At the Boltzmann equation in PET-MAD, on a structure that the potential relaxed and DFT didn't level, monoclinic Sc3AsTe3 (P2_1/m, No. 11) (temperature: 300, grain: 20) shows a mean width of the phonons, as a share of their frequency, at 300 K by the Boltzmann equation in a learned potential of 1.25 %, a share of the lattice thermal conductivity that is tunnelling between modes at 300 K by the Boltzmann equation in a learned potential of 3.35 %, a share of the heat-carrying phonons' scattering that is by four-phonon collisions at 300 K by the Boltzmann equation in a learned potential of 4.8 % and a free path beyond which half of the heat is carried at 300 K by the Boltzmann equation in a learned potential of 38.4 nm.

At the Boltzmann equation in PET-OMat, on a structure that the potential relaxed and DFT didn't level, tetragonal Sr2NiWO6 (strontium nickel tungstate) (I4/m, No. 87) (temperature: 300) shows a mean width of the phonons, as a share of their frequency, at 300 K by the Boltzmann equation in a learned potential of 5.10 %, a share of the lattice thermal conductivity that is tunnelling between modes at 300 K by the Boltzmann equation in a learned potential of 20.00 %, a share of the heat-carrying phonons' scattering that is by four-phonon collisions at 300 K by the Boltzmann equation in a learned potential of 17.0 % and a free path beyond which half of the heat is carried at 300 K by the Boltzmann equation in a learned potential of 2.7 nm.

According to Boltzmann equation in PET-MAD, on a structure that the potential relaxed and DFT didn't, Y2NS (R-3m) (temperature: 300) has a mean width of the phonons, as a share of their frequency, at 300 K by the Boltzmann equation in a learned potential of 0.95 %, a share of the lattice thermal conductivity that is tunnelling between modes at 300 K by the Boltzmann equation in a learned potential of 0.65 %, a share of the heat-carrying phonons' scattering that is by four-phonon collisions at 300 K by the Boltzmann equation in a learned potential of 7.9 % and a free path beyond which half of the heat is carried at 300 K by the Boltzmann equation in a learned potential of 41.5 nm.

According to Boltzmann equation in PET-MAD, on a structure that the potential relaxed and DFT didn't, tetragonal indium tin telluride (In2SnTe) (I-42d, No. 122) (temperature: 300, grain: 20) has a mean width of the phonons, as a share of their frequency, at 300 K by the Boltzmann equation in a learned potential of 1.37 %, a share of the lattice thermal conductivity that is tunnelling between modes at 300 K by the Boltzmann equation in a learned potential of 1.63 %, a share of the heat-carrying phonons' scattering that is by four-phonon collisions at 300 K by the Boltzmann equation in a learned potential of 16.2 % and a free path beyond which half of the heat is carried at 300 K by the Boltzmann equation in a learned potential of 139.7 nm.